DFT results

crystal; space group; functional; remark; ΔH_mix relative to AlBNAs (P6̄m2) and AlBNP (P6̄m2) [meV/atom]
orthorhombic Al₂B₂N₂AsP; Pmm2; PBE+D4; doubtful: it includes the strain energy of another functional's geometry; -4.715
hexagonal Al₄B₄N₄AsP₃; P6̄m2; PBE+D3(BJ); -; -3.855